DFT results

| Crystal | System | Functional | Remark | Mean Born effective charge Z*aa of N [e] | ⟨Z*bb⟩ of N [e] | Average dynamical effective charge of nitrogen in the c direction [e] |
|---|---|---|---|---|---|---|
| perovskite BaZrO3 with 1 Ta for Zr and 1 N for O in 8 formula units | lowest arrangement found, stress-free, space group P4, pseudocubic axes a ≤ b ≤ c | PBEsol on r2SCAN+rVV10 geometries | not checked against measurements; its symmetry isn't settled | -2.23 | -2.23 | -6.05 |